Computed values

With DFT-LDA, we obtain for a (10-10)-oriented NiAs-type NbS surface (t_film = 8.5 Å) an electronic DOS in a window of about ±0.2 eV centered on the Fermi energy of 0.625 states/eV per atom.

With r²SCAN, we obtain for a (11-20)-oriented Ti4AuZnC2 surface (space group P-6m2, no. 187) (t_film = 7.6 Å) a γ_surf of 2.1 J m⁻².

Calculations on a neutral missing Al atom (v_Al) (next to 8 Al and 4 Ti) in TiAgAl2 (space group P4mm, no. 99) (simulation box of 32 atoms) with r²SCAN+D3(BJ)-ATM yield an electronic DOS in a window of about ±0.4 eV centered on the Fermi energy of 0.567 states/eV per atom.

With r²SCAN+rVV10, we obtain for a W-for-Zr substitution (W_Zr) in Zr2Al3 (space group Fdd2, no. 43) (1-in-12 replacement) (remark: doubtful: it includes the strain energy of another functional's geometry) a ΔE_sub of 1.6 eV.

With v2-sregTM, we obtain for Cu substituting for Rh in Ru5Rh2Al7 (space group P2/m) (1 in 4) an electronic DOS in a window of about ±0.4 eV centered on the Fermi energy of 0.544 states/eV per atom.

Calculations on Sc6P2As3Sb (space group P-1, no. 2) with HSE yield an electronic DOS in a window of about ±0.4 eV centered on the Fermi energy of 0.097 states/eV per atom.

With optB88-vdW, we obtain for Ir6Zn3AlGa2 (space group Cmmm, no. 65) (remark: doubtful: it includes the strain energy of another functional's geometry) a ΔEf of -0.3 eV/atom.

Calculations on a freestanding sheet of BSe (space group P-3m1, no. 164) (2 monolayers) with HSEsol yield a conduction band minimum below the vacuum level of 2.6 eV.

With r²SCAN, we obtain for Ir2Ni3Cu3Al8 (space group P4mm, no. 99) a unit-cell parameter a of 4.137 angstrom and a unit-cell edge length c of 11.86 angstrom.

Calculations on a Hf-for-Ca substitution (Hf_Ca) (next to 3 Ba, 1 Ca and 4 Sr) in Ba2Sr2Ca3 (space group R-3m, no. 166) (1-in-12 replacement) with r²SCAN yield an electronic DOS in a window of about ±0.4 eV centered on the Fermi energy of 1.415 states/eV per atom.

Calculations on SrB2C2 (space group I4/mcm, no. 140) with DFT-LDA (remark: doubtful: it includes the strain energy of another functional's geometry) yield a ΔEf of -0.3 eV/atom.

With AM05, we obtain for a neutral Se self-interstitial (Se_i) in Cd4HgS2Se3 (space group Cm, no. 8) (30-atom cell, μi = μi(pure element)) (remark: doubtful: it includes the strain energy of another functional's geometry) a defect formation enthalpy ΔHf of 1.6 eV.

Calculations on a (100)-oriented La2Rh2Pd surface (space group Immm, no. 71) (t_film = 4.6 Å) with GGA-PBEsol yield an electronic DOS in a window of about ±0.2 eV centered on the Fermi energy of 0.622 states/eV per atom.

With r²SCAN+D3(BJ), we obtain for BiSb5SeTe8 (space group Cm, no. 8) a direction-averaged hole mass mh (harmonic mean) of 0.184 m_0.

Calculations on a (100)-oriented ScPd7As2 surface (space group I4/mmm, no. 139) (t_film = 8.0 Å) with r²SCAN yield an electronic DOS in a window of about ±0.2 eV centered on the Fermi energy of 0.423 states/eV per atom.

Calculations on RuCo4Ni2 (space group I4mm, no. 107) with GGA-PBEsol yield a unit-cell parameter a of 2.505 angstrom, a unit-cell edge length c of 24.19 angstrom, a calculated density of 9.941 g/cm3, a mean nearest-neighbour distance of 2.449 angstrom and a shortest interatomic distance of 2.437 angstrom.